| Crystal | Symmetry | Case | Method | Remark | Result |
|---|---|---|---|---|---|
| zinc-blende GaAs | F-43m | B on Ga's site, neutral, 1e20 defects/cm³ | HSE06 (partly with r2SCAN force constants) + T-matrix and Boltzmann transport | the same calculation in r2SCAN missed its lab check | average rate of phonon scattering by defects at 0.5 THz 0.016 ns⁻¹; average rate of phonon scattering by defects at 1 THz 0.30 ns⁻¹; average rate of phonon scattering by defects at 1.5 THz 2.2 ns⁻¹; average rate of phonon scattering by defects at 2 THz 15 ns⁻¹; average rate of phonon scattering by defects at 3 THz 71 ns⁻¹; average rate of phonon scattering by defects at 4 THz 96 ns⁻¹ |
| zinc-blende BN | - | Si_i, neutral, defect concentration 1 × 10²⁰ cm⁻³ | r2SCAN + T-matrix and Boltzmann transport | this method missed its lab check | average rate of phonon scattering by defects at 3 THz 7.1 ns⁻¹; average rate of phonon scattering by defects at 4 THz 42 ns⁻¹; average rate of phonon scattering by defects at 6 THz 420 ns⁻¹; average rate of phonon scattering by defects at 8 THz 130 ns⁻¹; average rate of phonon scattering by defects at 12 THz 280 ns⁻¹; average rate of phonon scattering by defects at 16 THz 230 ns⁻¹ |
| wurtzite AlN | P63mc | P on N's site, neutral, 1e20 defects/cm³ | PBEsol (partly with r2SCAN force constants) + T-matrix and Boltzmann transport | the same calculation in r2SCAN missed its lab check | average rate of phonon scattering by defects at 2 THz 0.45 ns⁻¹; average rate of phonon scattering by defects at 3 THz 3.7 ns⁻¹; average rate of phonon scattering by defects at 4 THz 29 ns⁻¹; average rate of phonon scattering by defects at 6 THz 150 ns⁻¹; average rate of phonon scattering by defects at 8 THz 100 ns⁻¹; average rate of phonon scattering by defects at 12 THz 71 ns⁻¹ |
| beta-Si3N4 | P63/m | As_Si, charge state +1, free-carrier scattering neglected, defect concentration 1 × 10²⁰ cm⁻³ | PBEsol (partly with r2SCAN force constants) + T-matrix and Boltzmann transport | the same calculation in r2SCAN missed its lab check on dopants that give free carriers; the defect's scattering is probably a little low; this method makes the pure crystal's conductivity far too high | average rate of phonon scattering by defects at 2 THz 0.58 ns⁻¹; average rate of phonon scattering by defects at 3 THz 4.9 ns⁻¹; average rate of phonon scattering by defects at 4 THz 15 ns⁻¹; average rate of phonon scattering by defects at 6 THz 110 ns⁻¹; average rate of phonon scattering by defects at 8 THz 78 ns⁻¹; average rate of phonon scattering by defects at 12 THz 79 ns⁻¹ |